Computed values

r2SCAN+rVV10 run on thallium uranium plutonium sulfide (Tl4UPu3S8) (R-3m) finished: first-neighbor distance r(U–S) = 2.79 angstrom, first-neighbor distance r(Pu–S) = 2.80 angstrom, first-neighbor distance r(Tl–S) = 3.22 angstrom
r2SCAN run on Zr(C2O4)(OH)2 (C2/c) finished: first-neighbor distance r(H–O) = 0.97 angstrom, first-neighbor distance r(C–O) = 1.25 angstrom, first-neighbor distance r(Zr–O) = 2.13 angstrom
r2SCAN run on Mg3CuGa12 (P4/mmm) finished: first-neighbor distance r(Cu–Ga) = 2.77 angstrom, Ga–Ga nearest-neighbor distance = 2.77 angstrom, first-neighbor distance r(Mg–Ga) = 2.89 angstrom
r2SCAN+rVV10 run on B1 K1 Se3 Tl2 (P2_1/m) finished: first-neighbor distance r(B–Se) = 1.95 angstrom, first-neighbor distance r(Tl–Se) = 3.14 angstrom, first-neighbor distance r(K–B) = 3.17 angstrom